compound & system & theory & remark & result \\
\hline
an O vacancy with added 2 H near the interface of amorphous HfO2 on amorphous InGa3Zn2O8 & 1.0 Å into the amorphous HfO2 from interface 1 & HSE06 & one site in one model; includes a wider rearrangement of the stack; a lower structure may be missing; not checked against measurements & binding energy (positive if bound) relative to 2 free H atoms (charge +2 before and after) 4.31 eV \\
O vacancy with added 2 H near the interface of amorphous SiO$_{2}$ on amorphous InGaZnO$_{4}$ (model 2) & z = 5.7 Å into amorphous SiO$_{2}$, with z = 0 at interface 1 & r²SCAN & one site in one model; the passivant doesn't stay bonded at the defect; includes a wider rearrangement of the stack; its depth differs with its charge; not checked against measurements & binding energy (positive if bound) relative to 2 free H atoms (Fermi level at the VBM of amorphous InGaZnO4) 6.94 eV; binding energy (positive if bound) relative to 2 free H atoms (Fermi level at mid-gap of amorphous InGaZnO4) 5.43 eV \\
V_In–2H complex near the interface of a-Al$_{2}$O$_{3}$ on a-In$_{3}$GaZn$_{2}$O$_{8}$ & z = 2.3 Å into amorphous In$_{3}$GaZn$_{2}$O$_{8}$, with z = 0 at interface 1 & r²SCAN & one site in one model; the defect moves or rebonds away from this site; not checked against measurements & binding energy (positive if bound) relative to 2 free H atoms (charge +1 before and after) 9.54 eV \\
V_O–2H complex near the interface of a-Al$_{2}$O$_{3}$ on a-InGaZnO$_{4}$ & z = 2.4 Å into amorphous InGaZnO$_{4}$, with z = 0 at interface 1 & HSE06 & one site in one model; a nearby site is lower; a lower state of another sort isn't counted; a lower structure may be missing; not checked against measurements & binding energy (positive if bound) relative to 2 free H atoms (charge +2 before and after) 6.11 eV; binding energy (positive if bound) relative to 2 free H atoms (Fermi level at the CBM of amorphous InGaZnO4) 6.11 eV \\
an O vacancy with added 2 H near the interface of amorphous Al2O3 on bixbyite In2O3(001) & 4.7 Å into the bixbyite In2O3 from interface 1 & HSE06 & one site in one model; the passivant doesn't stay bonded at the defect; not checked against measurements & binding energy (positive if bound) relative to 2 free H atoms (Fermi level at the VBM of bixbyite In2O3) 9.19 eV; binding energy (positive if bound) relative to 2 free H atoms (Fermi level at mid-gap of bixbyite In2O3) 6.59 eV \\